Simulation summary

## monoclinic O₆RuSr₃ (space group C2/m), uniaxially strained by -1% along [100]
DFT-r2SCAN results
net spin moment: 0.2 μB/atom